{"compound": "oxygen interstitial close to the amorphous SiO2/amorphous InGaZnO4 interface", "system": "1.2 Å into the amorphous InGaZnO4 from interface 1, bonded to 1 In + 1 O at charge +2, bonded to 2 Ga + 1 In at charge -2", "method": "DFT-r2SCAN", "remark": "one site in one model; shallow levels aren't counted; includes a wider rearrangement of the stack; the defect moves or rebonds away from this site", "stable charge state at the VBM of amorphous InGaZnO4 [e]": 2, "stable charge state at the CBM of amorphous InGaZnO4 [e]": -2}